Calculated properties

Task: estimate the r²SCAN result for RbBaCoH6 [F-43m].
Answer: energy of formation -0.45 eV per atom

Task: estimate the r2SCAN+U result for MnB2O4 [Ama2].
Answer: density 3.97 g/cm³

Q: What does r2SCAN+U give for NaCuFe2O4 [P-3m1]?
A: The calculated band gap is 0.99 eV.

Q: What does r²SCAN give for SrLaZnTaO6 [F-43m]?
A: The volume is 12.8 Å³ per atom.

Q: What does r²SCAN give for Pa2InGe2 [P4/mbm] (no spin)?
A: The volume is 22.3 Å³ per atom.

Q: What does r²SCAN give for C11b Cr2Al [I4/mmm] (no spin)?
A: The bulk modulus is 200 GPa.

Task: estimate the HSE06 result for MgAlBO4 [Pnma].
Answer: calculated band gap 8.25 eV

Q: What does r2SCAN+rVV10 give for Cd2Si2SbAs3 [C2]?
A: The density is 5.18 g/cm³, the energy above competing phases is 35 meV/atom and the cohesive energy is 3.15 eV/atom.

Task: estimate the r²SCAN result for MgGaO(PO4) [C2/m].
Answer: energy of formation -2.52 eV per atom

Task: estimate the PBE result for Ta2SiO7 [F222].
Answer: net moment 0.00 μB per atom

Q: What does HSE06 give for TlGeI3 [R3c]?
A: The calculated band gap is 1.99 eV.

Q: What does r2SCAN+rVV10 give for CoAsS3 [Pnma]?
A: The density is 4.40 g/cm³, the energy above competing phases is 35 meV/atom and the cohesive energy is 3.79 eV/atom.

Task: estimate the r²SCAN result for Pt2RhGe [Fmmm].
Answer: volume 14.8 Å³ per atom

Task: estimate the PBE result for dilithium sulfate (Li2SO4) [I-42d].
Answer: calculated least direct gap 6.01 eV

Q: What does PBEsol give for PbNbS3 [Pc]?
A: The density is 5.97 g/cm³ and the states at Fermi level is 0.62 per eV per atom.

Task: estimate the r2SCAN+U+rVV10 result for dimanganese silicate olivine.
Answer: largest atomic moment 4.25 μB, magnetisation 0.00 T and lead of parallel spins over the best other order -25 meV per magnetic atom
When it is measured, the ordered moment is 2.56 μB (tephroite, single crystal, for Mn, 20 K, M1 site, antiferromagnetic component, in applied magnetic field, polarized neutron diffraction).

Task: estimate the r²SCAN result for BaAgAl2Sn [P4/nmm].
Answer: density 5.47 g/cm³, energy above competing phases 41 meV/atom, cohesive energy 3.41 eV/atom and states at Fermi level 0.38 per eV per atom

Task: estimate the r2SCAN+rVV10 result for Gd2Lu3P4 [R-3m].
Answer: largest atomic moment 7.14 μB, magnetisation 0.00 T, size of the spin polarisation at Fermi level 0.0 % and lead of parallel spins over the best other order -35.7 meV per magnetic atom

Q: What does r²SCAN give for CsAgCl2 [P4/mbm]?
A: The energy of formation is -1.44 eV per atom.

Task: estimate the r²SCAN result for NbCoC2 [P4/nmm].
Answer: volume 9.4 Å³ per atom

Task: estimate the r2SCAN+rVV10 result for SrHf2Se4 [Cmcm] (remark: the crystal is unstable).
Answer: energy to give off solid Se 1.16 eV per Se atom

Task: estimate the r²SCAN result for Ba2Sr48Zn21 [P2/m].
Answer: volume 41.6 Å³ per atom

Q: What does r2SCAN+U give for LiFe2F6 [I212121]?
A: The net moment is 0.00 μB per atom.

Q: What does PBE give for Co2P [Fm-3m]?
A: The energy of formation is -0.58 eV per atom.
In experiments on Co2P (Pnma), the formation enthalpy is -196 kJ/mol (298 K).